Task: estimate the PBE+D3(BJ) result for monoclinic PtSe4Sn (P2/m).
Answer: volume per atom 22.5 Å^3/atom

Task: estimate the PBE+D3(BJ) result for monoclinic ordered Sn0.5Ge0.5SSe (Pm).
Answer: volume per atom 22.3 Å^3/atom

Task: estimate the PBE+D3(BJ) result for monoclinic HfPt2S8Sn (C2/m).
Answer: volume per atom 20.2 Å^3/atom

Task: estimate the PET-OMat-S+D3(BJ) (machine-learned potential) result for cubic perovskite CsCaBr3 (Pm-3m).
Answer: volume per atom 36.8 Å^3/atom

Q: What does rigid-ion Morse (force field) give for orthorhombic Ge4O16Si2SnTi (Pmm2)?
A: The volume per atom is 9.6 Å^3/atom.

Q: What does GGA-PBEsol give for tetragonal ordered Cd0.2Zn0.8Se (I-4m2)?
A: The volume per atom is 23.5 Å^3/atom.

Task: estimate the GGA-PBEsol result for cubic As3Ge (Im-3m).
Answer: volume per atom 19.4 Å^3/atom

Q: What does GFN1-xTB (tight binding) give for tetragonal ordered CuI0.5Cl0.5 (P-4m2)?
A: The volume per atom is 25.1 Å^3/atom.

Task: estimate the PET-OMat-S (machine-learned potential) result for orthorhombic Ge2Pd3PtSi2 (Cmc21).
Answer: volume per atom 15.9 Å^3/atom

Q: What does SevenNet-l3i5 (machine-learned potential) give for In5Sb4Bi (R3m)?
A: The volume per atom is 37.4 Å^3/atom.

Q: What does GGA-PBEsol give for trigonal Ge2Si3Sn (P3m1)?
A: The volume per atom is 23.1 Å^3/atom.

Task: estimate the MACE-MPA-0 (machine-learned potential) result for RuCoIr2Si8 (Cmmm).
Answer: volume per atom 14.9 Å^3/atom